Crystal  Space group  Theory  Correlation contribution to the cohesive energy [eV per atom]
rhombohedral AlSiTe₃  R3̄, #148  derived from AFQMC on cohesion (with the RPA's size correction)  1.73
ZnBeSi2N4  I-4  derived from AFQMC on cohesion (with the RPA's size correction)  2.01